Calculated properties

[PBEsol+DMFT at 600 K] F4 Mn1 Na1 in C2/c, double counting: following, kelvin: 600: magnetic-ion character at the poorer band edge in DMFT, set to 0 if gapless or if a wide band determines the gap = 78 %